{"compound": "CaEu2Zn2Ga", "space_group": "I4mm", "method": "PBEsol", "net spin moment [Bohr magnetons per atom]": 2.33}